Simulation summary

formula & method & ΔEf [eV/atom] \\
\hline
6H-ZnBa3Sb2O9 & PBE0 & -2.16 \\
cesium silver bismuth chloride double perovskite & BLYP & -1.41 \\